Calculated properties

Ag3RhPt5 in Fmm2, no. 42 by LDA (VWN) (remark: doubtful: it includes the strain energy of another functional's geometry) -> enthalpy of mixing ΔH_mix from the I4/mmm end members Rh4Pt5 and Ag4Pt5 51.62 meV/atom